{"compound": "substrate-free ZrO2 film with a thickness of 5 cation layers, cut parallel to the (111) plane of the polar Pca21 crystal", "system": "c-axis polarization, per 46 Å² cell: 2 extra F⁻ on the positive side, 2 F in place of O on the negative side", "method": "r²SCAN+rVV10", "remark": "not checked against measurements; includes the effect of the field from its faces' net charge", "excess stress per face along the cell's 7.17 Å edge (positive if tensile) [N/m]": 3.26, "excess stress per face perpendicular to the cell's 7.17 Å edge (positive if tensile) [N/m]": 2.97, "magnitude of the shear excess stress per face along the cell's 7.17 Å edge [N/m]": 0.95}